Within RPBE on r²SCAN+rVV10 geometries, a short-circuited TiN(111)/Hf$_{0.5}$Zr$_{0.5}$O$_2$(001)/TiN(111) capacitor with a polar Pca2_1 film and N-terminated electrodes (8 cation planes thick, ordered alloy, rock-salt TiN strained to fit the film, abrupt single-domain model, polarization counted from cubic fluorite, with 1/2 O added and 1/2 H added for each outermost cation at its top interface, polarized toward the top interface) (remark: not checked against measurements; an electrode reconstructed; an electrode reconstructed in the reference capacitor) is found to have a shift of the top interface's electron barrier from the stoichiometric interface's of -1.75 eV.